{"formula": "orthorhombic Co3IrLa2Ti4", "sg": "Amm2, No. 38", "xc": "PET-OMat-S (machine-learned potential)", "mean atomic volume [A^3/atom]": 19}
{"formula": "monoclinic CdCu2SSe3Sn", "sg": "Cm, No. 8", "xc": "HSE06", "mean atomic volume [A^3/atom]": 24}